Computed values

Electrons in BaSrTi2O6 (space group I4mm) was studied in r2SCAN + SOC, where its Seebeck coefficient (1e+18 cm⁻³ doping, 600 K) equals -622 μV/K, its Seebeck coefficient (1e+19 cm⁻³ doping, 600 K) equals -424 μV/K, its Seebeck coefficient (1e+20 cm⁻³ doping, 600 K) equals -233 μV/K and its Seebeck coefficient (1e+21 cm⁻³ doping, 600 K) equals -86 μV/K.
Holes in Au2SbS2 (space group C2/m) was studied in HSE06 + SOC, where its Seebeck coefficient (1e+18 cm⁻³ doping, 600 K) equals 679 μV/K, its Seebeck coefficient (1e+19 cm⁻³ doping, 600 K) equals 482 μV/K, its Seebeck coefficient (1e+20 cm⁻³ doping, 600 K) equals 296 μV/K and its Seebeck coefficient (1e+21 cm⁻³ doping, 600 K) equals 140 μV/K.
Within r2SCAN + SOC, electrons in perovskite ZrCaS3 is found to have a Seebeck coefficient (1e+18 cm⁻³ doping, 600 K) of -684 μV/K, a Seebeck coefficient (1e+19 cm⁻³ doping, 600 K) of -486 μV/K, a Seebeck coefficient (1e+20 cm⁻³ doping, 600 K) of -291 μV/K and a Seebeck coefficient (1e+21 cm⁻³ doping, 600 K) of -107 μV/K.
Within HSE06 + SOC, holes in MgPTe3 (space group C2/m) is found to have a Seebeck coefficient (1e+18 cm⁻³ doping, 600 K) of 650 μV/K, a Seebeck coefficient (1e+19 cm⁻³ doping, 600 K) of 452 μV/K, a Seebeck coefficient (1e+20 cm⁻³ doping, 600 K) of 258 μV/K and a Seebeck coefficient (1e+21 cm⁻³ doping, 600 K) of 88 μV/K.